Simulation summary

Within r²SCAN, LiCaGe2 [Pnma] is found to have a colour CIELAB (L*) of 68, a colour CIELAB (a*) of -4, a colour CIELAB (b*) of -6 and a colour CIELAB (C*) of 7. Within r²SCAN, Mn₄InGeC₂ [P6̄m2] is found to have a field gradient Vzz (In) of -13.8 ×10²¹ V/m², a field gradient's asymmetry (In) of 0.00, a quadrupole coupling size (In) of 258 MHz, a highest NQR line (In) of 43.1 MHz, a field gradient Vzz (Ge) of -12.6 ×10²¹ V/m² and a field gradient's asymmetry (Ge) of 0.00. Within r²SCAN, Ti3Mn4Si4 [Immm] is found to have a net magnetic moment of 0.0 μB per atom. Ti5WFe4 [P4/mmm] was studied in r²SCAN, where its nearest neighbours (Ti–Fe) equals 2.55 Å and its nearest neighbours (Ti–W) equals 2.73 Å. Within r²SCAN, Fe2Rh5Ge [Pbam] is found to have a states at the Fermi level of 0.41 per eV per atom. Within r2SCAN+rVV10, strontium gold antimonide (SrAu₃Sb) [Cmcm] is found to have a volume of 24 Å³ per atom. Within r²SCAN, strontium gallium tin hydride (SrGaSnH) [P3m1] is found to have a mean Bader charge (Sr) of 1.44 e, a mean Bader charge (Ga) of -0.03 e, a mean Bader charge (Sn) of -0.81 e and a mean Bader charge (H) of -0.59 e. neodymium gold arsenide (NdAuAs₂) [Pnma] was studied in r²SCAN, where its volume equals 22 Å³ per atom. Within r²SCAN, δ-Ni₅Ga₃ is found to have a reflectance (450 nm) of 46 %, a reflectance (550 nm) of 58 %, a reflectance (633 nm) of 63 % and a reflectance (650 nm) of 65 %. Within r²SCAN, intermetallic Nb₃V₈Mo [P3m1] is found to have a nearest neighbours (V–V) of 2.48 Å, a nearest neighbours (Nb–V) of 2.86 Å and a nearest neighbours (V–Mo) of 2.86 Å. intermetallic PtAuSn₂ [P3̄m1] was studied in r²SCAN, where its field gradient Vzz (Sn) equals 4.22 ×10²¹ V/m² and its field gradient's asymmetry (Sn) equals 0.00. Within r²SCAN, the 99Ru Mössbauer spectrum of intermetallic VFe₂Ru [F4̄3m] is found to have an isomer shift against Ru metal (Ru) of 0.07 mm/s and a quadrupole coupling (Ru) of 0.00 mm/s. intermetallic Mg₄In₁₅Ga [P4/mmm] was studied in r²SCAN, where its absorption of a small sphere in water (400 to 700 nm) equals 3.4 μm²/μm³ and its absorption of a small sphere in water (700 to 1350 nm) equals 0.76 μm²/μm³. Within r2SCAN+rVV10, C6H12Ga4O18P6 [P-1] is found to have an elastic constant (C45) of 6.0 GPa, an elastic constant (C46) of 2.9 GPa and an elastic constant (C56) of -5.3 GPa. Within r²SCAN, intermetallic MnNi₃Al₄ [P4/mmm] is found to have a reflectance (450 nm) of 46 %, a reflectance (550 nm) of 42 %, a reflectance (633 nm) of 46 % and a reflectance (650 nm) of 48 %. Within r2SCAN+U, thallium strontium cerium chloride (TlSrCeCl₆) [P3̄1c] is found to have an energy above hull of 60 meV/atom and a density of 3.38 g/cm³. Within r²SCAN, ruthenium aluminum germanide (Ru₅Al₄Ge) [P4/mmm] is found to have an electrons per atom (filled shells, Ru 4d) of 7.6, a band centre from the Fermi level (filled shells, Ru 4d) of -2.21 eV, an electrons per atom (filled shells, Al 3p) of 2.0, a band centre from the Fermi level (filled shells, Al 3p) of -3.75 eV, an electrons per atom (filled shells, Ge 4s) of 1.2 and a band centre from the Fermi level (filled shells, Ge 4s) of -10.02 eV. intermetallic Li₄RhPdTl₂ [P4̄m2] was studied in r²SCAN, where its nearest neighbours (Li–Tl) equals 2.73 Å, its nearest neighbours (Rh–Tl) equals 2.73 Å, its nearest neighbours (Li–Li) equals 2.76 Å and its nearest neighbours (Li–Pd) equals 2.76 Å. Zr2AgAl2 [P4/mbm] was studied in r²SCAN, where its mean Bader charge (Zr) equals 1.20 e, its mean Bader charge (Ag) equals -1.92 e and its mean Bader charge (Al) equals -0.24 e. intermetallic Rb₅AgBi₂ [R3̄m] was studied in r2SCAN+rVV10, where its formation energy equals -0.4 eV per atom. hexagonal Bi₂Ge₂Te₅ [P3̄m1] was studied in r2SCAN+rVV10, where its field gradient Vzz (Bi) equals 6.71 ×10²¹ V/m², its field gradient's asymmetry (Bi) equals 0.00, its quadrupole coupling size (Bi) equals 68.5 MHz, its highest NQR line (Bi) equals 11.4 MHz, its field gradient Vzz (Ge) equals -1.86 ×10²¹ V/m² and its field gradient's asymmetry (Ge) equals 0.00. Within r2SCAN+rVV10, BaNiScTe3 [C2/m] is found to have a sizes of spin moments (with spin-orbit coupling, Ni) of 0.73 μB. La2Mg4RhIr [Amm2] was studied in r²SCAN (remark: metallic, and in good metals electrons carry most of the heat), where its bulk over shear modulus equals 3.25, its longitudinal sound speed equals 3.79 km/s, its transverse sound speed equals 1.77 km/s, its mean sound speed equals 2.00 km/s, its Debye temperature equals 209 K and its minimum lattice thermal conductivity equals 0.51 W/(m K). intermetallic PdCu₂Zn₄ [I4/mmm] was studied in r²SCAN, where its calculated band gap equals 0.0 eV.